At the DFT-HSE06 level, wurtzite-structure Al0.67Sc0.33N containing 2.08 at.% calcium and 2.08 at.% titanium relative to total cations (zero external stress, random alloy modelled by one Al30Sc16TiCaN48 SQS) (remark: this method missed its lab check) shows a computed electronic band gap (counting any defect levels) of 4.36 eV.
At the DFT-r2SCAN level, an O atom (bonded to 2 Ga and 1 Zn; 2.75 Å from the defect) at an O vacancy holding one H (charge +1; as H on metal; the missing O was bonded to 3 Ga; nearest metals Ga at 1.9 Å, Ga at 2.4 Å, Ga at 2.6 Å, Ga at 3.0 Å and Zn at 3.3 Å) in amorphous GaZnO_x (Ga/Zn = 2/1) (remark: not checked against measurements; a learned potential made the glass; includes a lasting rearrangement of the glass; without the cell's charged background, about 0.2 eV higher per unit of positive charge; with the core hole its sign may differ) shows an initial-state O 1s core-level shift (CLS) from the mean O binding energy in the defect-free film of -1.27 eV and a defect-induced initial-state shift in the O 1s binding energy of the same atom of -0.32 eV.
At the RPBE on rescaled r²SCAN geometries level, a free-standing 1.06 nm diameter [0001] nanowire of WC (P-6m2) (24 atoms per repeat, as W12C12, 300 K, current along the wire) (remark: not checked against measurements; functionals differ widely on its moments) shows a ballistic conductance at -0.2 eV relative to the Fermi level of 8.38 G₀, a ballistic conductance at -0.1 eV relative to the Fermi level of 6.39 G₀, a ballistic conductance at +0.1 eV relative to the Fermi level of 9.70 G₀ and a ballistic conductance at +0.2 eV relative to the Fermi level of 9.35 G₀.
According to PBE0-D3(BJ)//ωB97X-D3(BJ), gaseous AlCl(OtBu) (name: (tert-butoxo)chloroaluminium) (remark: not checked against measurements) has a vertical ionization energy of 8.40 eV, a first adiabatic ionization energy (cation relaxes to a rearranged structure) of 6.99 eV, an E(neutral) − E(anion) with both at the neutral equilibrium geometry of 1.31 eV, an adiabatic EA of 1.82 eV and a VDE of the anion of 2.36 eV.
According to r²SCAN with semicore states, an O atom (bonded to 1 In, 1 Ga and 1 Zn at 1.85 to 2.09 Å) in InGaZnO4 (amorphous, quench rate = 3 K/ps) (defect-free, melt-quenched sample 4) (remark: such values missed their lab check; a learned potential made the glass) has a C_Q(¹⁷O) of 5.44 MHz.
At the r²SCAN+rVV10//rev-vdW-DF2 level, Sc(acac) adsorbed on Al/Sc-terminated Al3Sc(111) (acac: acetylacetonate) (remark: the same calculation in rev-vdW-DF2 missed its lab check) shows an E_f (vs. Sc(s), CH4(g), H2O(g), H2(g)) of 2.47 eV.
At the detailed balance with unit sticking on optB88-vdW//rev-vdW-DF2 level, adsorbed SiO on Si-terminated NbSi2(10-12) (remark: the same calculation in rev-vdW-DF2 missed its lab check on binding energies) shows a lg(k_des/s⁻¹) at T = 200 °C of -11.0, a lg(k_des/s⁻¹) at T = 300 °C of -6.3 and a lg(k_des/s⁻¹) at T = 400 °C of -2.9.
According to transition-state theory on HSE06-D3(BJ)//r²SCAN+rVV10, the reaction SiH2Cl2(g) → SiHCl2* + H* (dissociative adsorption) at the two atoms of one dimer (bare Si and bare Si) on adsorbate-free Si(001)-(2×1) strained biaxially by +3.0% in the surface plane (A = 2.51 nm² per surface cell) (remark: r2SCAN+rVV10 missed its lab check on barriers) has a log10 of the reaction rate per free site in s⁻¹ from the gas at 1 Torr and 400 °C of 3.8, a log10 of the reaction rate per free site in s⁻¹ from the gas at 1 Torr and 600 °C of 3.3, a log10 of the reaction rate per free site in s⁻¹ from the gas at 1 Torr and 800 °C of 3.0, a log10 of the reaction rate per free site in s⁻¹ from the gas at 1 Torr and 1000 °C of 2.8, a log10(k/s⁻¹) from the adsorbed state at 400 °C of 10.4 and a log10(k/s⁻¹) from the adsorbed state at 600 °C of 10.7.
According to DFT-HSE06, a Pd_i center in wurtzite aluminum nitride (P6_3mc) has a closest palladium–nitrogen distance, charge state +3 of 2.13 Å, a closest palladium–nitrogen distance, charge state +2 of 2.08 Å, a closest palladium–nitrogen distance, charge state +1 of 2.09 Å, a closest palladium–nitrogen distance, charge state 0 of 2.04 Å and a closest palladium–nitrogen distance, charge state -2 of 2.01 Å.
According to CCSD(T)//ωB97X-D3(BJ), the H⁻ + TaHCl2⁺ ion-pair channel of gas-phase TaH2Cl2 under electron impact (remark: not checked against measurements) has a thermodynamic energy threshold E_thr at 0 K of 10.10 eV.
At the transition-state theory on rev-vdW-DF2//r²SCAN+rVV10 level, the reaction O-H* + SnCl4 → O-SnCl3* + HCl on amorphous Si2N2O with surface coverages of 1.7 nm⁻² for NH2, 3.4 nm⁻² for OH and 3.4 nm⁻² for NH (A = 1.18 nm², P = 10 Pa) (remark: this method missed its lab check on sticking probabilities; its edge-sharing tetrahedra may be unusually reactive; one patch of a glass that a learned potential made; the slab has a lower form; with estimated vibrations) shows a log10 of the net rate per site in s⁻¹ at 150 °C, ignoring competing reactions of 1.0, a log10 of the net rate per site in s⁻¹ at 250 °C, ignoring competing reactions of 0.4, a log10 of the net rate per site in s⁻¹ at 350 °C, ignoring competing reactions of 0.1 and a log10 of the net rate per site in s⁻¹ at 450 °C, ignoring competing reactions of -0.2.
According to ωB97M-V//ωB97X-D3(BJ), gaseous AlHPh⁺ (cation of: hydrido(phenyl)aluminium) has a ground-state 2S + 1 value of 1.
According to DFT-r2SCAN, an In atom (bonded to 6 O; to 5 O without the defect; 3.67 Å from the defect) at interstitial H (charge -1; as H on metal; nearest metals In at 1.8 Å, In at 2.1 Å, In at 3.1 Å, In at 3.5 Å and In at 3.7 Å) in amorphous In-Ga oxide (In:Ga = 3:1) (remark: not checked against measurements; a learned potential made the glass; usually not the lowest form at this charge; without the cell's charged background, about 0.2 eV higher per unit of positive charge; with the core hole its sign may differ) has an initial-state In 1s core-level shift (CLS) from the mean In binding energy in the defect-free film of 0.02 eV and a defect-induced initial-state shift in the In 1s binding energy of the same atom of -0.34 eV.
According to DFT-r2SCAN, Si_Ca-V_Ca pair in calcium disilicide (R-3m) (remark: not checked against measurements) has a pair binding energy (Ca vacancy and Si on Ca's site, positive means attraction) of 0.18 eV.
According to r²SCAN+rVV10, In/Ta co-substituted Pca2₁ HfO2 (In on 3.12% of cation sites, Ta on 3.12% of cation sites) (σ = 0, Hf30InTaO64 SQS (one configuration), homogeneous P reversal through Pbcm, O anions traversing the metal planes) has a V_TS per cation of 32.29 Å³ and a computed electronic band gap (at the transition state) of 4.36 eV.
At the DFT-r2SCAN level, an O atom (bonded to 1 In and 3 Zn at 1.99 to 2.20 Å) in amorphous InZnO_x (In/Zn = 1/2) (defect-free, melt-quenched sample 2) (remark: such values missed their lab check; a learned potential made the glass) shows a C_Q(¹⁷O) of -3.32 MHz and an electric field gradient asymmetry parameter of 0.45.
According to r²SCAN+rVV10, the SiBr4 adsorption complex on an isolated two-dimensional MoS2 single layer (adsorbed as the whole molecule, 0.72 per square nanometre) has a sum of the net atomic Bader charges over the adsorbate of 0.01 e and an adsorbate-induced shift of the vacuum level of -0.07 eV.
At the DFT-r2SCAN level, an O atom (bonded to 2 Ga and 1 Zn; to 2 Ga and 2 Zn without the defect; 2.46 Å from the defect) at an O vacancy holding one H (charge +1; as H on metal; the missing O was bonded to 1 In, 2 Ga and 1 Zn; nearest metals Ga at 2.0 Å, Ga at 2.2 Å, Zn at 2.2 Å, In at 2.6 Å and Ga at 2.9 Å) in amorphous phase of In-Ga-Zn-O with 2:3:1 cation stoichiometry (remark: such values missed their lab check; a learned potential made the glass; includes a lasting rearrangement of the glass) shows a C_Q(¹⁷O) of 6.16 MHz and an electric field gradient asymmetry parameter of 0.19.
At the DFT-HSE06 level, the (F_O + F_O) complex in α-quartz silica (charge -1, spin 1/2, about C1 symmetry, nucleus: O with 2 Si at 1.60 to 1.61 Å, 3.31 Å from the atom with the most spin) (remark: this charge is never the stable one) shows a ¹⁷O principal hyperfine coupling constant (smallest in magnitude) of -23.0 MHz, an intermediate-magnitude principal value of the ¹⁷O hyperfine tensor of -23.0 MHz, a ¹⁷O A-tensor eigenvalue of largest magnitude of -29.2 MHz and a core contribution to the ¹⁷O Fermi contact term of 1.07 MHz.
According to one-shot HSE06 on r²SCAN+rVV10 orbitals and geometries, an isolated slab with 5 metal-atom layers built from bulk ferroelectric Pca21 ZrO2 in the (111) orientation (polarization along c, HF adsorbed on both sides, 1 per side per 46 Å² surface cell) (remark: this method missed its lab check; it may have no barrier to the lower form; sensitive to the arrangement of H; only metastable; the k-mesh can miss a band edge) has a bulk-referenced IP on the positive side of the polarization of 7.82 eV and an IE from the bulk valence band edge (P⁻ face) of 9.31 eV.
At the r²SCAN+rVV10 level, polar orthorhombic (Pca21) Hf0.5Zr0.5O2 with Sc on 6.25% of the cation sites and compensating vacancies on 1.56% of the O sites ((001)-oriented film at -3% epitaxial strain, biaxial, one Hf15Zr15Sc2O63 special quasirandom structure, uniform switching through the t-phase) shows a mean anion displacement relative to the cations of 0.582 Å and an anion effective charge Z_eff averaged over its displacement of -2.07 e.
At the r²SCAN+rVV10 level, a freestanding (110)-oriented film of rocksalt MgO (Fm-3m, 10 cation layers thick) (2×2 slab, coverage of 5 H2O per 50 Å² on each face) (remark: not checked against measurements) shows a ⟨d_M–OH⟩ for surface μ_2-OH of 1.99 Å, an average Bader charge of surface OH bonded to 2 cations of -0.82 e, a ⟨d_M–OH⟩ for surface μ_4-OH of 2.07 Å, an average Bader charge of surface OH bonded to 4 cations of -0.86 e and a mean Bader charge of surface H2O species with no bonded cation neighbors of -0.04 e.
According to scalar-relativistic r²SCAN, the strontium–tellurium neutral-atom pair in isolation (lowest-energy electronic solution found, classical scattering integral over the repulsive part of the pair potential, Sr impact on Te at rest, energy as E_lab) (remark: not checked against measurements) has a nuclear stopping cross section per target atom at a projectile energy of 169 eV of 466 eV Å², a nuclear stopping cross section per target atom at a projectile energy of 506 eV of 846 eV Å², a nuclear stopping cross section per target atom at a projectile energy of 1687 eV of 1530 eV Å² and a nuclear stopping cross section per target atom at a projectile energy of 5060 eV of 2410 eV Å².
According to DFT-r2SCAN, an O atom (bonded to 2 Ga and 1 Zn; 3.32 Å from the defect) at an O vacancy (charge +2; the missing O was bonded to 2 Ga and 2 Zn; nearest metals Zn at 1.6 Å, Zn at 2.1 Å, Ga at 2.4 Å, Ga at 2.9 Å and Zn at 3.1 Å) in amorphous GaZnO_x (Ga/Zn = 1/2) (remark: not checked against measurements; a learned potential made the glass; includes a lasting rearrangement of the glass; without the cell's charged background, about 0.2 eV higher per unit of positive charge; with the core hole its sign may differ) has an initial-state O 1s core-level shift (CLS) from the mean O binding energy in the defect-free film of 0.37 eV and a defect-induced initial-state shift in the O 1s binding energy of the same atom of -0.01 eV.
According to ωB97M-V//ωB97X-D3(BJ), the gas-phase dissociative electron attachment e⁻ + c-Si6H12 → H11Si6⁻ (SMILES [SiH]1[SiH2][SiH2][SiH2][SiH2][SiH2]1) + H (parent molecule: cyclohexasilane) (remark: not checked against measurements) has a thermodynamic energy threshold E_thr at 0 K of 1.15 eV.
According to PBE0-D3(BJ), the gas-phase reaction PH2(NEtMe) → PH2(NHMe) + C2H4 has an absolute wavenumber of the transition state's imaginary normal mode of 1111 cm-1, an interatomic distance between carbon and hydrogen in the transition state, for the bond that breaks of 1.730 Å, an interatomic distance between nitrogen and carbon in the transition state, for the bond that breaks of 1.590 Å and a transition-state N-H bond length (bond being formed) of 1.141 Å.
According to r²SCAN-D4//ωB97X-D3(BJ), gaseous RhOF2 (name: difluorooxorhodium) (remark: not checked against measurements; a ground state's spin is unsure) has an adiabatic ionization energy (AIE) of 11.06 eV.
According to binary-encounter-Bethe (BEB) theory on Hartree-Fock orbitals with an ωB97M-V threshold, gaseous IrOF3 (name: trifluorooxoiridium) (remark: not checked against measurements; Hartree-Fock's electronic state may differ from DFT's) has an ionization rate constant K_iz for Maxwellian electrons at T_e = 2 eV of 2.9e-17 m³/s, an ionization rate constant K_iz for Maxwellian electrons at T_e = 3 eV of 3.8e-16 m³/s, an ionization rate constant K_iz for Maxwellian electrons at T_e = 5 eV of 4e-15 m³/s and an ionization rate constant K_iz for Maxwellian electrons at T_e = 10 eV of 3.2e-14 m³/s.
According to r²SCAN+rVV10, a freestanding Hf0.5Zr0.5O2 membrane with (111) faces and 5 cation layers, derived from the monoclinic P21/c polymorph (alternating Hf and Zr planes, -1.5% biaxial strain, clean surfaces) (remark: not checked against measurements) has a mean cation q_Bader (cation layer 1 from the higher-E_vac face) of 2.62 e, a mean cation q_Bader (cation layer 2 from the higher-E_vac face) of 2.66 e, a mean cation q_Bader (cation layer 3 from the higher-E_vac face) of 2.66 e, a mean cation q_Bader (cation layer 4 from the higher-E_vac face) of 2.66 e and a mean cation q_Bader (cation layer 5 from the higher-E_vac face) of 2.63 e.
At the RPBE//r²SCAN+rVV10 level, the ligand transfer F* + Si(CH3)4 → CH3* + SiF(CH3)3, which hands CH3 to a top In atom (originally bonded to 6 F) on InF3(01-12) (1.17 nm² cell) (remark: not checked against measurements) shows a pre-reaction adsorption energy, negative for a bound state of 0.29 eV, an overall reaction energy, separated reactants to separated products of -0.17 eV, a ΔE from separated reactants to adsorbed products, prior to desorption of -0.21 eV and a reaction energy of the product desorption step of 0.04 eV.
According to G0W0@r²SCAN + r²SCAN relaxation energies, a W_i center in PZT 50/50 (R3m) (remark: a lower state may be missing; spin-orbit coupling matters here, and is left out; less sure for a partly filled d or f shell; the carriers may be the host's own; a charge may not be stable; the host's gap is unsure; a doubtful quasiparticle; not converged with the cell's size; not checked against measurements) has a charge-state transition level (-1/-2) referenced to the VBM of 3.57 eV.
At the harmonic transition-state theory on rev-vdW-DF2 level, the formation of Mo(NH2)Cl* and H* from Mo(NH3)Cl* on the Mo/N-terminated β-Mo2N(001) slab (remark: this method missed its lab check on barriers; the program warned about an electronic state) shows a log10(k_rev/s⁻¹) at 300 °C, per site at unit coverages of -2.0.